Calculations on the etch step (*O)2SiCl2 + Cl2(g) → (*O)SiCl3 + *OCl (Cl2 breaking the Si-O back bond; once the site has reacted with 1 HCl) on α-cristobalite SiO2(101) with 4.9 Cl per nm² (1.63 nm² cell) with transition-state theory on RPBE//r2SCAN+rVV10 (remark: r2SCAN+rVV10 missed its lab check on barriers; a lower path may exist) yield a log10 of the reaction rate per free site in s⁻¹ from the gas phase at 1 Torr and 25 °C of -47.4, a log10 of the reaction rate per free site in s⁻¹ from the gas phase at 1 Torr and 250 °C of -26.2 and a log10 of the reaction rate per free site in s⁻¹ from the gas phase at 1 Torr and 600 °C of -14.8.